Computed values

Calculations on tetragonal Mn2Fe2Co2GaAl (P-4m2) with r2SCAN yield a magnetic moment per atom of 0.7 μB per atom.

With r2SCAN, we obtain for orthorhombic Zr2V3Co (Amm2) a magnetic moment per atom of 0.0 μB per atom.

With r2SCAN+U+rVV10, we obtain for tetragonal MoF4 (P42/mnm) a magnetic moment per atom of 0.0 μB per atom.

Calculations on trigonal AgCrIrO6 (P-31c) with r2SCAN yield a magnetic moment per atom of 0.0 μB per atom.

With r2SCAN, we obtain for orthorhombic YbIrO3 (Cmcm) a magnetic moment per atom of 0.2 μB per atom.

With r2SCAN+U, we obtain for tetragonal Cs2RbMn2F7 (I4/mmm) a magnetic moment per atom of 0.0 μB per atom.

With r2SCAN+U+rVV10, we obtain for AuTiF6 (C2/m) a magnetic moment per atom of 0.0 μB per atom.

Calculations on tetragonal Hg2PuF8 (I-4) with r2SCAN+U yield a magnetic moment per atom of 0.4 μB per atom.

Calculations on Rb3NaFe2Cl8 (C2/m) with r2SCAN+U+rVV10 yield a magnetic moment per atom of 0.0 μB per atom.

With r2SCAN, we obtain for BaLa2CuS5 (I4/mcm) a magnetic moment per atom of 0.0 μB per atom.

Calculations on hexagonal Sc6RuIn2 (P-62m) with r2SCAN yield a magnetic moment per atom of 0.2 μB per atom.

With r2SCAN, we obtain for tetragonal Ti5AuGa4 (P4/mmm) a magnetic moment per atom of 0.0 μB per atom.

With r2SCAN, we obtain for monoclinic Sr3AuGa (C2/m) a magnetic moment per atom of 0.1 μB per atom.

Calculations on MnCu4In (F-43m) with r2SCAN yield a magnetic moment per atom of 0.7 μB per atom.

Calculations on Pt4Ag (Immm) with r2SCAN yield a magnetic moment per atom of 0.2 μB per atom.

With r2SCAN, we obtain for Ti3MnRu2Al3 (P-62m) a magnetic moment per atom of 0.0 μB per atom.